* a-InGaZnO4 at a low density of 5.53 g/cm³, In atom (bonded to 5 O; 2.71 Å from the defect) at an O vacancy holding one H (charge -1; as H on metal; the missing O was bonded to 3 In and 1 Ga; nearest metals Ga at 1.9 Å, In at 2.6 Å, In at 2.7 Å, In at 3.1 Å and Ga at 3.2 Å): LAK on r²SCAN geometries (remark: such values missed their lab check, which had only other elements; a learned potential made the glass; metals trap two of the electrons, and in HSE06 such forms are almost never as stable as charge +1; includes a lasting rearrangement of the glass) ¹¹⁵In quadrupolar coupling constant C_Q -260 MHz